[PBEsol] ZrO₂ (polar orthorhombic Pca2₁) doped with Y on 6.25% of the cation sublattice and charge-balanced by vacancies on 1.56% of O sites, lattice-matched to the polar phase's (111) plane under 0% biaxial strain, own minimum-energy orientation, cation disorder from a single Zr₃₀Y₂O₆₃ SQS (remark: not checked against measurements): energy relative to the polar Pca21 film = 0.0 meV per formula unit
[r²SCAN] ZrO₂ (polar orthorhombic Pca2₁) doped with Gd on 6.25% of the cation sublattice and charge-balanced by vacancies on 1.56% of O sites, lattice-matched to the polar phase's (111) plane under +2% biaxial strain, own minimum-energy orientation, cation disorder from a single Zr₃₀Gd₂O₆₃ SQS (remark: not checked against measurements): energy relative to the polar Pca21 film = 0.0 meV per formula unit
[LDA] monoclinic (P21/c) ZrO2, clamped to the polar phase's (001) plane at +2% biaxial strain, in its own lowest orientation (remark: not checked against measurements): energy relative to the polar Pca21 film = -71.6 meV per formula unit
[LDA] HfO₂ (polar orthorhombic Pca2₁) doped with Ba on 3.12% of the cation sublattice and charge-balanced by vacancies on 1.56% of O sites, lattice-matched to the polar phase's (111) plane under +1% biaxial strain, own minimum-energy orientation, cation disorder from a single Hf₃₁BaO₆₃ SQS (remark: not checked against measurements): energy relative to the polar Pca21 film = 0.0 meV per formula unit
[r2SCAN+rVV10] Ge-substituted Hf₀.₅Zr₀.₅O₂ (monoclinic, P21/c) with a Ge cation fraction of 6.25%, lattice-matched to the polar phase's (001) plane under -3% biaxial strain, own minimum-energy orientation, cation disorder from a single Hf₁₅Zr₁₅Ge₂O₆₄ SQS (remark: not checked against measurements): energy relative to the polar Pca21 film = -41.8 meV per formula unit
[HSE06 on r2SCAN+rVV10 geometries] scandium-doped HfO₂, monoclinic P21/c polymorph, 6.25% cation-site substitution, 1.56% of O sites vacant as compensation, lattice-matched to the polar phase's (001) plane under -3% biaxial strain, own minimum-energy orientation, cation disorder from a single Hf₃₀Sc₂O₆₃ SQS (remark: not checked against measurements): energy relative to the polar Pca21 film = -55.1 meV per formula unit
[r²SCAN] antipolar orthorhombic (Pbca) Hf₀.₅Zr₀.₅O₂ doped with 3.12 cat.% Mg, charge-compensated by oxygen vacancies on 1.56% of the O sites, lattice-matched to the polar phase's (001) plane under +2% biaxial strain, own minimum-energy orientation, cation disorder from a single Zr₁₆Hf₁₅MgO₆₃ SQS (remark: not checked against measurements): energy relative to the polar Pca21 film = -17.2 meV per formula unit
[PBEsol] charge-compensated Ba-doped tetragonal ZrO₂ (P42/nmc) with Ba on 3.12% of cation sites and vacancies on 1.56% of O sites, lattice-matched to the polar phase's (001) plane under -3% biaxial strain, own minimum-energy orientation, cation disorder from a single Zr₃₁BaO₆₃ SQS (remark: the same calculation in r2SCAN+rVV10 missed its lab check): energy relative to the polar Pca21 film = 3.2 meV per formula unit
[r²SCAN] antipolar orthorhombic (Pbca) HfO₂ doped with 3.12 cat.% Mg, charge-compensated by oxygen vacancies on 1.56% of the O sites, lattice-matched to the polar phase's (111) plane under +2% biaxial strain, own minimum-energy orientation, cation disorder from a single Hf₃₁MgO₆₃ SQS (remark: not checked against measurements): energy relative to the polar Pca21 film = 0.2 meV per formula unit
[r2SCAN+rVV10] strontium-doped HfO₂, monoclinic P21/c polymorph, 3.12% cation-site substitution, 1.56% of O sites vacant as compensation, lattice-matched to the polar phase's (001) plane under 0% biaxial strain, own minimum-energy orientation, cation disorder from a single Hf₃₁SrO₆₃ SQS (remark: not checked against measurements): energy relative to the polar Pca21 film = -25.6 meV per formula unit
[PBEsol] antipolar orthorhombic Pbca Hf₀.₅Zr₀.₅O₂ with a cerium cation fraction of 6.25%, lattice-matched to the polar phase's (001) plane under +1% biaxial strain, own minimum-energy orientation, cation disorder from a single Hf₁₅Zr₁₅Ce₂O₆₄ SQS (remark: not checked against measurements): energy relative to the polar Pca21 film = -11.5 meV per formula unit
[HSE06 on r2SCAN+rVV10 geometries] Ge-substituted ZrO₂ (monoclinic, P21/c) with a Ge cation fraction of 6.25%, lattice-matched to the polar phase's (111) plane under -1% biaxial strain, own minimum-energy orientation, cation disorder from a single Zr₃₀Ge₂O₆₄ SQS (remark: not checked against measurements; the monoclinic phase is strongly distorted): energy relative to the polar Pca21 film = -22.7 meV per formula unit